DFT results

## calcium carbide (C2/m)
r2SCAN results
magnetic moment per atom: 0.00 μB per atom

## Ir2O7Si (P2)
r2SCAN+rVV10 results
magnetic moment per atom: 0.00 μB per atom

## Si3Ta4 (Cmcm)
r2SCAN results
magnetic moment per atom: 0.00 μB per atom

## CaCu4Mg (F-43m)
r2SCAN results
magnetic moment per atom: 0.00 μB per atom

## CsNiO2 (I-42d)
r2SCAN results
magnetic moment per atom: 0.00 μB per atom

## Mg2Mn2SbSn (P4mm)
r2SCAN results
magnetic moment per atom: 0.00 μB per atom

## Al20Cu3Sb21 (P1)
r2SCAN results
magnetic moment per atom: 0.00 μB per atom

## GeO5SiZn (P2/c)
r2SCAN results
magnetic moment per atom: 0.00 μB per atom

## BHf3 (R-3m)
r2SCAN results
magnetic moment per atom: 0.00 μB per atom

## GaLi3MnMo2NiO8 (C222)
r2SCAN+U results
remark: the magnetic order is undecided
magnetic moment per atom: 0.00 μB per atom

## ordered ZnSnAs1.5P0.5 (Cc)
r2SCAN+rVV10 results
magnetic moment per atom: 0.00 μB per atom

## BiGeS4 (I-42m)
r2SCAN+rVV10 results
magnetic moment per atom: 0.00 μB per atom